compound, system, method, remark, adsorbed-product state energy with respect to the isolated reactants [eV]
amorphous TiO2 with 4.1 OH per nm², "reaction MoCl5 → MoCl4* + Cl* at a full inhibitor layer of 3-hexyne (bound by hexyne + H* → C6H11*; 2.7 per nm²), less one molecule per cell,, 1.46 nm² cell", r²SCAN+rVV10, not checked against measurements; one patch of a glass that a learned potential made, -1.41